Simulation summary

gas-phase reaction AlBr3(OMe2) → AlBr3 + Me2O by r²SCAN-D4//PBE0-D3(BJ) (remark: this method missed its lab check) -> enthalpy of bond dissociation at 298 K 126.0 kJ mol⁻¹
COOH* dissociation into CO* and OH* on the IrSi(011) surface by non-spin-polarized r²SCAN+rVV10//rev-vdW-DF2 in VASP (remark: the same calculation in rev-vdW-DF2 missed its lab check; these minima needn't be the lowest) -> forward activation energy from the local minimum immediately preceding the transition state 0.565 eV, reverse activation barrier from the local minimum immediately after the transition state 1.977 eV
α-cristobalite SiO2(101) with 4.9 single silanols per nm², reaction O-SiMe3* + O3 → O-SiMe2(CH2-OOOH)* (oxidant's insertion; following O-H* + SiMe3(NMe2) → O-SiMe3* + HNMe2; the grafted Si is bonded to one O of the surface), 1.63 nm² cell by transition-state theory on rev-vdW-DF2//r²SCAN+rVV10 (remark: not checked against measurements; a spin crossing wasn't calculated; one determinant describes ozone poorly) -> log₁₀ of the first-order rate constant for reaction from the adsorbed state, in s⁻¹, at 300 °C 6.8, log₁₀ of the first-order rate constant for reaction from the adsorbed state, in s⁻¹, at 400 °C 7.6
SrIn<sub>4</sub> (space group I4/mmm, #139), relaxed using the r2SCAN functional by r²SCAN + Boltzmann transport with a constant relaxation time (remark: this method missed its lab check on Hall coefficients for a constant mean free path; so anisotropic that a polycrystal's value can lie far from the mean) -> ordinary Hall coefficient R<sub>0</sub> at 295 K in a weak field parallel to a (negative for electron-like carriers) 1.86 ×10⁻¹⁰ m³/C, low-field ordinary Hall coeff. (295 K, B ∥ c, n-type negative) 8.94 ×10⁻¹⁰ m³/C, low-field ordinary Hall constant at 295 K, averaged over field directions (positive if hole-like) 4.22 ×10⁻¹⁰ m³/C
nitrogen substituting for oxygen in amorphous InGaZnO<sub>4</sub> generated with a cooling rate of 3 K/ps, O site originally coordinated by Ga (1.87 Å), Zn (2.06 Å) and In (2.12 Å) by DD-PBE0 (remark: a learned potential made the glass; not checked against measurements, and a related check on crystals missed; a single hole may be bound too weakly; one site in one model) -> effective U of the defect -0.23 eV
a-InZnO (In:Zn = 1:3), O atom (neighbours Zn at 1.86 Å (which has 4 O), Zn at 1.90 Å (4 O), Zn at 1.92 Å (4 O); 3.65 Å from the defect) at interstitial H (charge -1; as H on metal; nearest metals Zn at 1.7 Å, Zn at 1.7 Å, Zn at 2.5 Å, Zn at 2.7 Å and Zn at 2.8 Å) by LAK ΔSCF on r²SCAN geometries (remark: not checked against measurements; a learned potential made the glass; usually not the lowest form at this charge; without the cell's charged background, about 0.2 eV higher per unit of positive charge) -> oxygen 1s core-level binding energy minus its mean value in the film without defects -0.92 eV
zinc-blende gallium arsenide, substitutional vanadium impurity at the gallium site, total spin moment of 2 μB in the 0 charge state and 3 μB in the -1 charge state by HSE06 -> configuration coordinate displacement ΔQ for the 0/-1 transition 2.75 amu^½ Å, largest single-atom relaxation between charge states 0 and -1 0.19 Å
Al<sub>3</sub>Sc-on-Al<sub>3</sub>Sc(111) thermal ALD (Al/Sc-terminated starting surface, ScBr<sub>3</sub> pulse then Al(C<sub>2</sub>H<sub>5</sub>)<sub>3</sub> pulse), doses: 10 Pa for 2 s then 100 Pa for 10 s, with 5 s purges by a mean-field microkinetic model on r²SCAN+rVV10//rev-vdW-DF2 (worse than guessing on published processes) (remark: this model missed its lab check; no growth of Al3Sc, with solid C favoured; that may be false, as this functional puts deposition too far uphill) -> net Al loading per cycle at T = 100 °C 0.00 atoms/nm², net Sc loading per cycle at T = 100 °C 0.00 atoms/nm²
the gas-phase dissociation YH(OMe)2⁺ (rearranged) → YH(OMe) + OCH3⁺ (rearranged) by ωB97M-V//ωB97X-D3(BJ) (remark: not checked against measurements) -> D(0 K) 4.72 eV
one Mg atom on free-standing graphene with a divacancy whose 4 rim atoms are each terminated by one H by RPBE on r²SCAN+rVV10 geometries (remark: not checked against measurements) -> cross-layer diffusion barrier starting at the landing site 1.86 eV
AlH(N(CH<sub>3</sub>)<sub>2</sub>)2 adsorbed on the (110) surface of RhAl terminated by both Al and Rh by detailed balance with unit sticking on rev-vdW-DF2 (remark: this method missed its lab check on binding energies) -> log10 of the thermal desorption rate constant k<sub>des</sub> in s⁻¹ at 200 °C -15.4, log10 of the thermal desorption rate constant k<sub>des</sub> in s⁻¹ at 300 °C -9.3, log10 of the thermal desorption rate constant k<sub>des</sub> in s⁻¹ at 400 °C -5.1
an O vacancy in amorphous In-Ga-Zn oxide (In:Ga:Zn = 2:1:3), mean over sites by r²SCAN (remark: a learned potential made the glass; not checked against measurements) -> lowest single-hop barrier, charge +2, vacancy moving 0.51 eV